First-principles data

amorphous SiO2 with 4.1 OH/nm², reaction Si(nBu)(OH)3 → C4H11O3Si* + H* (by O-H scission, opening one of the surface's Si-O bonds; Si(nBu)(OH)3 = butyltrihydroxysilane), 1.45 nm² of surface per supercell | r2SCAN+rVV10 (remark: this method missed its lab check on barriers; one patch of a glass that a learned potential made; the slab has a lower form) | activation barrier (from the adsorbed state): 0.94 eV | transition-state energy (relative to the separated reactants): -0.44 eV
hydrogen-passivated silicon (111) surface outside the reaction site, reaction SiH2Cl2(g) → SiHCl2* + H* (dissociative adsorption) at two neighbouring top atoms (bare Si and bare Si), slab model with a 1.15 nm² lateral cell | r2SCAN+rVV10 (remark: this method missed its lab check on barriers) | activation barrier (from the adsorbed state): 0.13 eV | transition-state energy (relative to the separated reactants): -0.18 eV | reverse barrier: 2.37 eV | overall barrier (largest rise from any state to a later one): 0.13 eV
otherwise clean Si(001)-2×1, reaction SiH2Cl* → SiHCl* + H* (decomposition of an adsorbed fragment; the group's H moves to a surface Si atom that is three or more bonds from its site, and its Si atom bonds to a surface Si atom that is two bonds from its site) at the two atoms of one dimer (Ge-SiH2Cl and Ge-Cl), 2.36 nm² cell | RPBE//r2SCAN+rVV10 (remark: r2SCAN+rVV10 missed its lab check on barriers; a lower path may exist; other bonds change too) | activation barrier: 1.65 eV | reverse barrier: 2.33 eV
β-Si3N4(0001) surface with 6.0 NH2/nm² and 6.0 NH/nm², reaction N-H* + N-Hf(NH2)3* → (N)2Hf(NH2)2* + NH3 (condensation; following N-H* + HfCl4 → N-HfCl3* + HCl and then N-HfCl3* + NH3 → N-HfCl2(NH2)* + HCl and then N-HfCl2(NH2)* + NH3 → N-HfCl(NH2)2* + HCl and then N-HfCl(NH2)2* + NH3 → N-Hf(NH2)3* + HCl; the grafted Hf is bonded to one N and two NH2 of the surface), slab model with a 1.50 nm² lateral cell | rev-vdW-DF2//r2SCAN+rVV10 (remark: not checked against measurements) | activation barrier: 0.28 eV | reverse barrier (from the adsorbed products): 0.68 eV | overall barrier (largest rise from any state to a later one, desorption included): 0.33 eV